DFT results

Compound & Case & Functional & Remark & Result \\
\hline
α-cristobalite SiO2(101) with 4.9 single silanols per nm² & reaction O-H* + SiMe3Cl + MeNH2 → O-SiMe3* + MeNH2·HCl (first ligand exchange), 1.63 nm² cell & RPBE//r2SCAN+rVV10 & r2SCAN+rVV10 missed its lab check on barriers & ΔE‡ (from the adsorbed state) 1.04 eV; transition-state energy relative to the separated reactants 0.87 eV; energy barrier of the reverse surface reaction, from adsorbed products 1.50 eV; maximum uphill energy along the full pathway through desorption, from any state to any later one 1.04 eV \\
NH$_{2}$/H-terminated Si(100)-(2×1) (one of each per dimer, all NH$_{2}$ on one side of the row) & etch step (*Si)2(*SiH)Si(NH2) + HF(g) + H2O(g) → (*Si)(*SiH)SiF(NH2) + *SiH + H2O(g) (HF breaking the Si-Si back bond, with H2O as the proton's relay), 1.18 nm² cell & rev-vdW-DF2//r2SCAN+rVV10 & r2SCAN+rVV10 missed its lab check on barriers & barrier height ΔE‡ above the adsorbed pre-reaction complex 1.86 eV; transition-state energy relative to the separated reactants 0.60 eV; backward activation energy E$_{a}$,b (adsorbed products as reference) 1.57 eV \\
amorphous Si$_{3}$N$_{4}$ with surface densities of 4.3 NH$_{2}$ and 4.3 NH per nm² & reaction NH2* + triazole → C2H2N3* + NH3 (triazole = 1,2,4-triazole), 1.16 nm² cell & HSE06-D3(BJ)//r2SCAN+rVV10 & r2SCAN+rVV10 missed its lab check on barriers; a lower path may exist; its edge-sharing tetrahedra may be unusually reactive; one patch of a glass that a learned potential made; the slab has a lower form & barrier height measured from the adsorbed state 1.44 eV; transition-state energy relative to the separated reactants 0.32 eV \\